Computed values

[DFT-PBE] TiPt2NiSi4 (titanium platinum nickel silicide) in No. 6: heat of formation = -0.53 eV/atom
[DFT-PBE] Zr3TaTi4Si8 in Pmm2: N(E) within ~0.4 eV of EF = 0.571 states/eV per atom
[DFT-r2SCAN] KFe2As2 in I4/mmm, -0.5% uniaxial strain along [100]: N(E) within ~0.2 eV of EF = 0.586 states/eV per atom, DOS spin polarization near EF = -22.07 %, maximum local spin moment = 1.402 μB
[DFT-HSE06] germanium monosulfide, 2D sheet: E_vac − E_VBM = 4.77 eV